Computed values

r2SCAN gives a Ga atom (bonded to 4 O; 3.96 Å from the defect) at an O vacancy with one H 4.1 Å away (charge +1; as H on metal; the missing O was bonded to 3 Ga; the metals nearest to the vacant site are Ga at 2.2 Å, Ga at 2.6 Å, Ga at 2.9 Å, Ga at 3.1 Å and Ga at 3.1 Å) in amorphous In-Ga-O with In:Ga = 1:5 (remark: not checked against measurements; a learned potential made the glass; without the cell's charged background, about 0.2 eV higher per unit of positive charge; with the core hole its sign may differ) an initial-state contribution to the Ga 1s binding energy shift from the average over Ga atoms in the defect-free film of 0.22 eV and an initial-state contribution to the Ga 1s binding energy shift, referenced to the same atom with no defect present of 0.07 eV.
r2SCAN predicts that a Ga atom (neighbours O at 1.84, 1.84 and 1.93 Å; H at 1.55 Å; nearest metal Ga at 2.70 Å; 1.55 Å from the defect) at an O vacancy with one H 3.4 Å away (charge +1; as H on metal; the missing O was bonded to 2 Ga and 1 Zn; the metals nearest to the vacant site are Ga at 1.7 Å, Ga at 2.0 Å, Zn at 2.1 Å, Ga at 3.3 Å and Zn at 3.4 Å) in amorphous Ga-Zn-O with Ga:Zn = 2:1 (remark: not checked against measurements; a learned potential made the glass; without the cell's charged background, about 0.2 eV higher per unit of positive charge; with the core hole its sign may differ) has an initial-state contribution to the Ga 1s binding energy shift from the average over Ga atoms in the defect-free film of -0.21 eV and an initial-state contribution to the Ga 1s binding energy shift, referenced to the same atom with no defect present of -0.62 eV.
r2SCAN predicts that a Ga atom (bonded to 4 O; 3.72 Å from the defect) at interstitial H (charge -1; as H on metal; nearest metals In at 1.8 Å, In at 2.0 Å, Ga at 3.1 Å, Ga at 3.5 Å and Ga at 3.7 Å) in amorphous In-Ga-O with In:Ga = 1:1 (remark: not checked against measurements; a learned potential made the glass; usually not the lowest form at this charge; without the cell's charged background, about 0.2 eV higher per unit of positive charge; with the core hole its sign may differ) has an initial-state contribution to the Ga 1s binding energy shift from the average over Ga atoms in the defect-free film of 0.26 eV and an initial-state contribution to the Ga 1s binding energy shift, referenced to the same atom with no defect present of 0.01 eV.
r2SCAN predicts that a Ga atom (bonded to 4 O; 3.31 Å from the defect) at interstitial H (charge -1; as H on metal; nearest metals Zn at 1.6 Å, Zn at 1.8 Å, Zn at 3.1 Å, Zn at 3.2 Å and Ga at 3.3 Å) in amorphous Ga-Zn oxide (Ga:Zn = 1:5) (remark: not checked against measurements; a learned potential made the glass; usually not the lowest form at this charge; without the cell's charged background, about 0.2 eV higher per unit of positive charge; with the core hole its sign may differ) has an initial-state contribution to the Ga 1s binding energy shift from the average over Ga atoms in the defect-free film of 0.16 eV and an initial-state contribution to the Ga 1s binding energy shift, referenced to the same atom with no defect present of 0.14 eV.
r2SCAN gives a Ga atom (bonded to 4 O; 3.71 Å from the defect) at an O vacancy (charge +2; the missing O was bonded to 1 In, 1 Ga and 1 Zn; nearest metals Zn at 2.3 Å, In at 2.4 Å, Ga at 2.6 Å, In at 3.0 Å and In at 3.2 Å) in amorphous InGaZnO_x (In/Ga/Zn molar ratio 2/3/1) (remark: not checked against measurements; a learned potential made the glass; includes a lasting rearrangement of the glass; without the cell's charged background, about 0.2 eV higher per unit of positive charge; with the core hole its sign may differ) an initial-state contribution to the Ga 1s binding energy shift from the average over Ga atoms in the defect-free film of -0.14 eV and an initial-state contribution to the Ga 1s binding energy shift, referenced to the same atom with no defect present of -0.06 eV.
r2SCAN gives a Ga atom (bonded to 4 O; 2.93 Å from the defect) at an O vacancy (charge +2; the missing O was bonded to 2 Ga and 1 Zn; nearest metals Ga at 2.1 Å, Ga at 2.5 Å, Zn at 2.6 Å, Ga at 2.9 Å and Ga at 3.3 Å) in amorphous Ga-Zn-O with Ga:Zn = 5:1 (remark: not checked against measurements; a learned potential made the glass; includes a lasting rearrangement of the glass; without the cell's charged background, about 0.2 eV higher per unit of positive charge; with the core hole its sign may differ) an initial-state contribution to the Ga 1s binding energy shift from the average over Ga atoms in the defect-free film of -0.13 eV and an initial-state contribution to the Ga 1s binding energy shift, referenced to the same atom with no defect present of -0.20 eV.
r2SCAN predicts that a Ga atom (bonded to 5 O; 3.61 Å from the defect) at interstitial H (charge -1; as a hydroxyl; nearest metals Ga at 2.5 Å, Ga at 2.6 Å, In at 2.8 Å, Ga at 2.8 Å and Ga at 3.6 Å) in amorphous In-Ga-Zn oxide (In:Ga:Zn = 1:4:1) (remark: not checked against measurements; a learned potential made the glass; metals trap two of the electrons, and in HSE06 such forms are almost never as stable as charge +1; without the cell's charged background, about 0.2 eV higher per unit of positive charge; with the core hole its sign may differ) has an initial-state contribution to the Ga 1s binding energy shift from the average over Ga atoms in the defect-free film of -0.42 eV and an initial-state contribution to the Ga 1s binding energy shift, referenced to the same atom with no defect present of 0.10 eV.
r2SCAN gives a Ga atom (bonded to 4 O; 3.83 Å from the defect) at an O vacancy (charge +2; the missing O was bonded to 1 Ga and 3 Zn; nearest metals Ga at 2.2 Å, Zn at 2.7 Å, Zn at 2.8 Å, Zn at 2.8 Å and Zn at 3.1 Å) in amorphous Ga-Zn-O with Ga:Zn = 1:1 (remark: not checked against measurements; a learned potential made the glass; includes a lasting rearrangement of the glass; without the cell's charged background, about 0.2 eV higher per unit of positive charge; with the core hole its sign may differ) an initial-state contribution to the Ga 1s binding energy shift from the average over Ga atoms in the defect-free film of 0.07 eV and an initial-state contribution to the Ga 1s binding energy shift, referenced to the same atom with no defect present of 0.04 eV.
r2SCAN gives a Ga atom (bonded to 5 O; 3.25 Å from the defect) at interstitial H (charge +1; as a hydroxyl; nearest metals Ga at 2.2 Å, Ga at 2.4 Å, Ga at 2.5 Å, In at 2.9 Å and Ga at 3.3 Å) in amorphous In-Ga oxide (In:Ga = 1:2) (remark: not checked against measurements; a learned potential made the glass; without the cell's charged background, about 0.2 eV higher per unit of positive charge; with the core hole its sign may differ) an initial-state contribution to the Ga 1s binding energy shift from the average over Ga atoms in the defect-free film of -0.12 eV and an initial-state contribution to the Ga 1s binding energy shift, referenced to the same atom with no defect present of 0.21 eV.
r2SCAN gives a Ga atom (bonded to 5 O; 3.50 Å from the defect) at interstitial H (charge -1; as a hydroxyl; nearest metals Ga at 2.4 Å, Ga at 2.5 Å, In at 3.1 Å, Ga at 3.3 Å and Ga at 3.3 Å) in amorphous InGaZnO_x (In/Ga/Zn molar ratio 1/2/1) (remark: not checked against measurements; a learned potential made the glass; metals trap two of the electrons, and in HSE06 such forms are almost never as stable as charge +1; includes a lasting rearrangement of the glass; without the cell's charged background, about 0.2 eV higher per unit of positive charge; with the core hole its sign may differ) an initial-state contribution to the Ga 1s binding energy shift from the average over Ga atoms in the defect-free film of -0.32 eV and an initial-state contribution to the Ga 1s binding energy shift, referenced to the same atom with no defect present of 0.12 eV.
r2SCAN gives a Ga atom (bonded to 4 O; 3.75 Å from the defect) at an O vacancy (charge 0; the missing O was bonded to 1 Ga and 3 Zn; nearest metals Ga at 1.4 Å, Zn at 1.7 Å, Zn at 1.8 Å, Zn at 2.5 Å and Zn at 3.5 Å) in amorphous InGaZnO_x (In/Ga/Zn molar ratio 1/3/6) (remark: not checked against measurements; a learned potential made the glass; with the core hole its sign may differ) an initial-state contribution to the Ga 1s binding energy shift from the average over Ga atoms in the defect-free film of 0.09 eV and an initial-state contribution to the Ga 1s binding energy shift, referenced to the same atom with no defect present of 0.06 eV.
r2SCAN gives a Ga atom (bonded to 4 O; 3.30 Å from the defect) at an O vacancy holding two H (charge +2; as one H on metal and a hydroxyl; the missing O was bonded to 2 In and 2 Zn; nearest metals In at 2.1 Å, In at 2.1 Å, Zn at 2.2 Å, Zn at 2.5 Å and Ga at 3.4 Å) in amorphous InGaZnO4 (cooled at 3 K/ps) (remark: not checked against measurements; a learned potential made the glass; without the cell's charged background, about 0.2 eV higher per unit of positive charge; with the core hole its sign may differ) an initial-state contribution to the Ga 1s binding energy shift from the average over Ga atoms in the defect-free film of -0.01 eV and an initial-state contribution to the Ga 1s binding energy shift, referenced to the same atom with no defect present of 0.08 eV.
r2SCAN predicts that a Ga atom (bonded to 4 O; to 5 O without the defect; 3.38 Å from the defect) at an O vacancy (charge 0; the missing O was bonded to 1 In and 2 Ga; nearest metals In at 1.5 Å, Ga at 1.9 Å, In at 3.2 Å, Ga at 3.2 Å and Ga at 3.4 Å) in amorphous In-Ga-O with In:Ga = 2:1 (remark: not checked against measurements; a learned potential made the glass; includes a lasting rearrangement of the glass; with the core hole its sign may differ) has an initial-state contribution to the Ga 1s binding energy shift from the average over Ga atoms in the defect-free film of -0.13 eV and an initial-state contribution to the Ga 1s binding energy shift, referenced to the same atom with no defect present of 0.24 eV.
r2SCAN predicts that a Ga atom (with a share of the trapped electrons; neighbours O at 1.93, 1.94 and 2.00 Å; nearest metal In at 2.66 Å; 2.24 Å from the defect) at an O vacancy holding one H (charge -1; as H on metal; the missing O was bonded to 2 In and 1 Ga; nearest metals In at 2.0 Å, Ga at 2.2 Å, In at 2.3 Å, In at 3.4 Å and Ga at 3.6 Å) in amorphous InGaZnO_x (In/Ga/Zn molar ratio 3/1/1) (remark: not checked against measurements; a learned potential made the glass; metals trap two of the electrons, and in HSE06 such forms are almost never as stable as charge +1; without the cell's charged background, about 0.2 eV higher per unit of positive charge; with the core hole its sign may differ) has an initial-state contribution to the Ga 1s binding energy shift from the average over Ga atoms in the defect-free film of 0.68 eV and an initial-state contribution to the Ga 1s binding energy shift, referenced to the same atom with no defect present of 0.50 eV.
r2SCAN gives a Ga atom (bonded to 5 O; 2.29 Å from the defect) at interstitial H (charge -1; as a hydroxyl; nearest metals Ga at 2.3 Å, Ga at 2.4 Å, In at 2.8 Å, In at 3.0 Å and In at 3.1 Å) in amorphous In-Ga oxide (In:Ga = 3:1) (remark: not checked against measurements; a learned potential made the glass; it may ionize in a larger cell; metals trap two of the electrons, and in HSE06 such forms are almost never as stable as charge +1; without the cell's charged background, about 0.2 eV higher per unit of positive charge; with the core hole its sign may differ) an initial-state contribution to the Ga 1s binding energy shift from the average over Ga atoms in the defect-free film of -0.30 eV and an initial-state contribution to the Ga 1s binding energy shift, referenced to the same atom with no defect present of 0.01 eV.
r2SCAN gives a Ga atom (bonded to 4 O; 3.21 Å from the defect) at an O vacancy (charge +2; the missing O was bonded to 1 Ga and 2 Zn; nearest metals Zn at 1.9 Å, Ga at 2.2 Å, Zn at 2.6 Å, Ga at 3.2 Å and Ga at 3.9 Å) in amorphous Ga-Zn-O with Ga:Zn = 1:2 (remark: not checked against measurements; a learned potential made the glass; includes a lasting rearrangement of the glass; without the cell's charged background, about 0.2 eV higher per unit of positive charge; with the core hole its sign may differ) an initial-state contribution to the Ga 1s binding energy shift from the average over Ga atoms in the defect-free film of 0.22 eV and an initial-state contribution to the Ga 1s binding energy shift, referenced to the same atom with no defect present of 0.36 eV.
r2SCAN predicts that a Ga atom (bonded to 4 O; 3.16 Å from the defect) at an O vacancy with one H 3.9 Å away (charge -1; as H on metal; the missing O was bonded to 1 Ga and 3 Zn; the metals nearest to the vacant site are Ga at 1.6 Å, Zn at 1.6 Å, Ga at 2.0 Å, Ga at 3.2 Å and Ga at 3.3 Å) in amorphous In-Ga-Zn oxide (In:Ga:Zn = 1:3:2) (remark: not checked against measurements; a learned potential made the glass; it may ionize in a larger cell; metals trap two of the electrons, and in HSE06 such forms are almost never as stable as charge +1; without the cell's charged background, about 0.2 eV higher per unit of positive charge; with the core hole its sign may differ) has an initial-state contribution to the Ga 1s binding energy shift from the average over Ga atoms in the defect-free film of -0.03 eV and an initial-state contribution to the Ga 1s binding energy shift, referenced to the same atom with no defect present of -0.09 eV.
r2SCAN predicts that a Ga atom (neighbours O at 1.84, 1.85 and 1.92 Å; H at 1.55 Å; nearest metal Ga at 2.99 Å; 1.55 Å from the defect) at an O vacancy holding one H (charge -1; as H on metal; the missing O was bonded to 1 In, 1 Ga and 1 Zn; nearest metals Ga at 1.7 Å, In at 2.2 Å, Zn at 2.4 Å, Zn at 3.1 Å and Zn at 3.2 Å) in amorphous InGaZnO_x (In/Ga/Zn molar ratio 1/1/2) (remark: not checked against measurements; a learned potential made the glass; it may ionize in a larger cell; metals trap two of the electrons, and in HSE06 such forms are almost never as stable as charge +1; without the cell's charged background, about 0.2 eV higher per unit of positive charge; with the core hole its sign may differ) has an initial-state contribution to the Ga 1s binding energy shift from the average over Ga atoms in the defect-free film of 0.14 eV and an initial-state contribution to the Ga 1s binding energy shift, referenced to the same atom with no defect present of 0.33 eV.
r2SCAN predicts that a Ga atom (with a share of the trapped electrons; neighbours O at 1.91, 1.92 and 1.99 Å; nearest metal Zn at 2.59 Å; 1.39 Å from the defect) at an O vacancy (charge 0; the missing O was bonded to 1 Ga and 2 Zn; nearest metals Ga at 1.4 Å, Zn at 1.5 Å, Zn at 2.1 Å, Zn at 3.1 Å and In at 3.5 Å) in amorphous InGaZnO_x (In/Ga/Zn molar ratio 2/1/3) (remark: not checked against measurements; a learned potential made the glass; with the core hole its sign may differ) has an initial-state contribution to the Ga 1s binding energy shift from the average over Ga atoms in the defect-free film of 0.15 eV and an initial-state contribution to the Ga 1s binding energy shift, referenced to the same atom with no defect present of 0.31 eV.
r2SCAN predicts that a Ga atom (bonded to 5 O; to 4 O without the defect; 2.70 Å from the defect) at interstitial H (charge -1; as a hydroxyl; nearest metals Zn at 2.5 Å, Zn at 2.6 Å, Ga at 2.7 Å, In at 2.7 Å and In at 2.8 Å) in amorphous InGaZnO_x (In/Ga/Zn molar ratio 5/1/6) (remark: not checked against measurements; a learned potential made the glass; it may ionize in a larger cell; metals trap two of the electrons, and in HSE06 such forms are almost never as stable as charge +1; includes a lasting rearrangement of the glass; without the cell's charged background, about 0.2 eV higher per unit of positive charge; with the core hole its sign may differ) has an initial-state contribution to the Ga 1s binding energy shift from the average over Ga atoms in the defect-free film of 0.05 eV and an initial-state contribution to the Ga 1s binding energy shift, referenced to the same atom with no defect present of -0.16 eV.
r2SCAN gives a Ga atom (bonded to 4 O; 3.86 Å from the defect) at interstitial H (charge +1; as a hydroxyl; nearest metals Zn at 2.5 Å, Zn at 2.5 Å, Ga at 2.5 Å, In at 2.7 Å and In at 3.2 Å) in amorphous InGaZnO_x (In/Ga/Zn molar ratio 2/1/2) (remark: not checked against measurements; a learned potential made the glass; without the cell's charged background, about 0.2 eV higher per unit of positive charge; with the core hole its sign may differ) an initial-state contribution to the Ga 1s binding energy shift from the average over Ga atoms in the defect-free film of 0.01 eV and an initial-state contribution to the Ga 1s binding energy shift, referenced to the same atom with no defect present of 0.10 eV.
r2SCAN predicts that a Ga atom (bonded to 5 O; 3.20 Å from the defect) at an O vacancy (charge 0; the missing O was bonded to 2 Ga and 1 Zn; nearest metals Ga at 1.5 Å, Ga at 1.7 Å, Zn at 2.1 Å, Ga at 3.2 Å and In at 3.5 Å) in amorphous InGaZnO_x (In/Ga/Zn molar ratio 10/1/1) (remark: not checked against measurements; a learned potential made the glass; it may ionize in a larger cell; with the core hole its sign may differ) has an initial-state contribution to the Ga 1s binding energy shift from the average over Ga atoms in the defect-free film of 0.11 eV and an initial-state contribution to the Ga 1s binding energy shift, referenced to the same atom with no defect present of -0.04 eV.
r2SCAN predicts that a Ga atom (bonded to 4 O; 3.45 Å from the defect) at an O vacancy (charge 0; the missing O was bonded to 1 In and 2 Zn; nearest metals Zn at 1.7 Å, Zn at 1.8 Å, In at 1.8 Å, In at 3.2 Å and Ga at 3.5 Å) in amorphous InGaZnO_x (In/Ga/Zn molar ratio 3/1/2) (remark: not checked against measurements; a learned potential made the glass; with the core hole its sign may differ) has an initial-state contribution to the Ga 1s binding energy shift from the average over Ga atoms in the defect-free film of 0.24 eV and an initial-state contribution to the Ga 1s binding energy shift, referenced to the same atom with no defect present of -0.04 eV.
r2SCAN predicts that a Ga atom (bonded to 5 O; to 6 O without the defect; 2.27 Å from the defect) at interstitial H (charge -1; as a hydroxyl; nearest metals Ga at 2.3 Å, Ga at 2.3 Å, Ga at 2.4 Å, Ga at 2.5 Å and Ga at 2.9 Å) in amorphous Ga2O3 (remark: not checked against measurements; a learned potential made the glass; metals trap two of the electrons; includes a lasting rearrangement of the glass; without the cell's charged background, about 0.2 eV higher per unit of positive charge; with the core hole its sign may differ) has an initial-state contribution to the Ga 1s binding energy shift from the average over Ga atoms in the defect-free film of 0.24 eV and an initial-state contribution to the Ga 1s binding energy shift, referenced to the same atom with no defect present of 0.27 eV.
r2SCAN gives a Ga atom (bonded to 4 O; 3.36 Å from the defect) at interstitial H (charge -1; as a hydroxyl; nearest metals Zn at 2.6 Å, Ga at 2.7 Å, In at 2.7 Å, In at 2.7 Å and Zn at 3.1 Å) in amorphous InGaZnO_x (In/Ga/Zn molar ratio 2/1/1) (remark: not checked against measurements; a learned potential made the glass; it may ionize in a larger cell; metals trap two of the electrons, and in HSE06 such forms are almost never as stable as charge +1; without the cell's charged background, about 0.2 eV higher per unit of positive charge; with the core hole its sign may differ) an initial-state contribution to the Ga 1s binding energy shift from the average over Ga atoms in the defect-free film of 0.25 eV and an initial-state contribution to the Ga 1s binding energy shift, referenced to the same atom with no defect present of 0.02 eV.